{"formula": "the reaction dmap* → CH3N(CH3)CH2C(CH3)O* + H* on Ni-terminated δ-Ni2Si(100) (axes b < a < c) precovered with 15.3 Si per nm²", "case": "1.05 nm² cell, dmap: 1-dimethylamino-2-propoxide", "xc": "RPBE//rev-vdW-DF2", "remark": "the surface itself rearranges; a structure isn't fully relaxed", "reverse activation barrier from the separately adsorbed products [eV]": 1.66}